hcp nickel / MEAM (force field) / wavenumber of the lowest-lying optical phonon at the Brillouin zone centre (negative if imaginary): 158.2 cm⁻¹
AgNi₄Sn (space group F4̄3m) / SevenNet-l3i5 (machine-learned potential) / wavenumber of the lowest-lying optical phonon at the Brillouin zone centre (negative if imaginary): 68.56 cm⁻¹
GeTa₈ (space group I4/mmm) / PBEsol / wavenumber of the lowest-lying optical phonon at the Brillouin zone centre (negative if imaginary): 50.04 cm⁻¹
BaNiBr6 (space group R-3m) / LDA / wavenumber of the lowest-lying optical phonon at the Brillouin zone centre (negative if imaginary): -27.45 cm⁻¹
Ir6ZnAl5 (space group Cmmm) / PET-MAD-S 1.6 (machine-learned potential) / wavenumber of the lowest-lying optical phonon at the Brillouin zone centre (negative if imaginary): 99.04 cm⁻¹
Ti2N2O (space group P-3m1) / HSE06 / wavenumber of the lowest-lying optical phonon at the Brillouin zone centre (negative if imaginary): 127.8 cm⁻¹
Hf₂InTe₄ (space group P2/m) / MACE-MPA-0 (machine-learned potential) / wavenumber of the lowest-lying optical phonon at the Brillouin zone centre (negative if imaginary): 32.34 cm⁻¹
Br₆Cs₂Ta (space group Fm3̄m) / SevenNet-l3i5 (machine-learned potential) / wavenumber of the lowest-lying optical phonon at the Brillouin zone centre (negative if imaginary): 29.38 cm⁻¹
Ta2Co2Al (space group P4/mbm) / PBEsol / wavenumber of the lowest-lying optical phonon at the Brillouin zone centre (negative if imaginary): 79.47 cm⁻¹
Li2TeI6 (space group R-3) / rVV10 / wavenumber of the lowest-lying optical phonon at the Brillouin zone centre (negative if imaginary): 47.41 cm⁻¹
ordered AlP₀.₅As₀.₅ (space group Pmn2₁) / PBEsol / wavenumber of the lowest-lying optical phonon at the Brillouin zone centre (negative if imaginary): 63.52 cm⁻¹ / mean high-frequency relative permittivity: 8.992 / orientationally averaged refractive index in the long-wavelength limit: 2.999
Mn₅Pd (space group P6̄2m) / SevenNet-l3i5 (machine-learned potential) / wavenumber of the lowest-lying optical phonon at the Brillouin zone centre (negative if imaginary): 110.7 cm⁻¹
Pd4Ag2ZnCd (space group P4/mmm) / PET-MAD-S 1.6 (machine-learned potential) / wavenumber of the lowest-lying optical phonon at the Brillouin zone centre (negative if imaginary): 73.77 cm⁻¹
Ru₄Ta₃Zn (space group R3̄m) / PET-OMat-S (machine-learned potential) / wavenumber of the lowest-lying optical phonon at the Brillouin zone centre (negative if imaginary): 102.3 cm⁻¹
γ-titanium aluminide (space group P4/mmm), uniaxial strain ε = +0.75% along [110] / EAM (force field) / wavenumber of the lowest-lying optical phonon at the Brillouin zone centre (negative if imaginary): 155.8 cm⁻¹
Se₁₂WY₆ (space group R3̄) / PET-OMAD-S (machine-learned potential) / wavenumber of the lowest-lying optical phonon at the Brillouin zone centre (negative if imaginary): -57.79 cm⁻¹
LaO₆Sc₃ (space group R3̄) / MACE-MPA-0 (machine-learned potential) / wavenumber of the lowest-lying optical phonon at the Brillouin zone centre (negative if imaginary): 70.06 cm⁻¹
Al₄In₂NdY (space group P4/mmm) / r2SCAN / wavenumber of the lowest-lying optical phonon at the Brillouin zone centre (negative if imaginary): 85.66 cm⁻¹
Ni₂Sc (space group Fd3̄m) / SevenNet-l3i5 (machine-learned potential) / wavenumber of the lowest-lying optical phonon at the Brillouin zone centre (negative if imaginary): 114.3 cm⁻¹
Mg3In2Si3 (space group Immm) / PET-OMAD-S (machine-learned potential) / wavenumber of the lowest-lying optical phonon at the Brillouin zone centre (negative if imaginary): -37.59 cm⁻¹
ordered Hg₀.₅Zn₀.₅Se₀.₂₅Te₀.₇₅ (space group P4̄m2) / Stillinger-Weber (force field) / wavenumber of the lowest-lying optical phonon at the Brillouin zone centre (negative if imaginary): 42.46 cm⁻¹
GaMn₄Pb₃ (space group R3) / SevenNet-l3i5 (machine-learned potential) / wavenumber of the lowest-lying optical phonon at the Brillouin zone centre (negative if imaginary): 35.74 cm⁻¹
layered hexagonal MgMoN₂, -1.5% (0001) biaxial strain / PBEsol / wavenumber of the lowest-lying optical phonon at the Brillouin zone centre (negative if imaginary): 126.2 cm⁻¹ / mean high-frequency relative permittivity: 11.04 / orientationally averaged refractive index in the long-wavelength limit: 3.322
Ga4AlAs5 (space group I-4), +1% biaxial strain in the (001) plane / PBEsol / wavenumber of the lowest-lying optical phonon at the Brillouin zone centre (negative if imaginary): 85.78 cm⁻¹
Al₃Co₄Zn (space group P4/mmm) / PET-OMat-S (machine-learned potential) / wavenumber of the lowest-lying optical phonon at the Brillouin zone centre (negative if imaginary): 120.8 cm⁻¹
MnCo8 (space group I4/mmm) / SevenNet-l3i5 (machine-learned potential) / wavenumber of the lowest-lying optical phonon at the Brillouin zone centre (negative if imaginary): 130.9 cm⁻¹
AuY₂Zn₃ (space group P4mm) / HSE12 / wavenumber of the lowest-lying optical phonon at the Brillouin zone centre (negative if imaginary): 64.10 cm⁻¹
ordered Si₀.₅Ge₀.₅ (space group P6̄m2), +0.75% (101̄0) biaxial strain / Tersoff (force field) / wavenumber of the lowest-lying optical phonon at the Brillouin zone centre (negative if imaginary): 84.76 cm⁻¹
C₅H₉NO₃S (space group P1), at a pressure of 4.5 GPa / rVV10 / wavenumber of the lowest-lying optical phonon at the Brillouin zone centre (negative if imaginary): 99.77 cm⁻¹
AlCo₂W (space group Fm3̄m) / SevenNet-l3i5 (machine-learned potential) / wavenumber of the lowest-lying optical phonon at the Brillouin zone centre (negative if imaginary): 30.81 cm⁻¹
O₃RbU (space group Pm3̄m) / r2SCAN (remark: doubtful) / wavenumber of the lowest-lying optical phonon at the Brillouin zone centre (negative if imaginary): 114.4 cm⁻¹
InLiO₂ (space group P6₃/mmc) / MACE-MPA-0 (machine-learned potential) / wavenumber of the lowest-lying optical phonon at the Brillouin zone centre (negative if imaginary): -147.2 cm⁻¹